At the transition-state theory on optB88-vdW//r2SCAN+rVV10 level, the reaction Mo(PhEt)2 → Mo(PhEt)* + PhEt (Mo(PhEt)2 = bis(ethylbenzene)molybdenum) on NH<sub>2</sub>/NH-terminated amorphous Si<sub>3</sub>N<sub>4</sub> (4.3 NH<sub>2</sub>/nm², 4.3 NH/nm²) (1.16 nm² periodic slab, gas held at 10 Pa) (remark: r2SCAN+rVV10 missed its lab check on sticking probabilities; a lower path may exist; a structure isn't fully relaxed; an upper limit; from a constrained structure, not a true saddle; its edge-sharing tetrahedra may be unusually reactive; one patch of a glass that a learned potential made; the slab has a lower form; with estimated vibrations) shows a log10 of the reaction probability per collision (250 °C) of -13.2.
At the transition-state theory on optB88-vdW//r2SCAN+rVV10 level, the reaction Hf(NMe2)4 → C8H23HfN4* + H* (by C-H scission; Hf(NMe2)4 = tetrakis(dimethylamido)hafnium) at a full inhibitor layer of methanesulfonic acid (bound by MeSO3H → CH3SO3* + ½ H2; 6.1 per nm²), less one molecule per cell, on W(110) (clean surface) (1.48 nm² periodic slab, gas held at 10 Pa) (remark: not checked against measurements; a lower path may exist; an unconfirmed saddle; the inhibitors move aside, over an unknown barrier; with estimated vibrations) shows a log10 of the reaction probability per collision (250 °C) of -16.9.